Simulation summary

Formula  Symmetry  Theory  Remark  Result
ErCu3S3  R-3  HSE06 hybrid DFT  4f levels left out  computed least direct gap 2.53 eV; computed band gap with spin-orbit coupling 2.45 eV
Sc6O (2-1-13)  R-3  r2SCAN+rVV10  -  surface energy 1.34 J/m2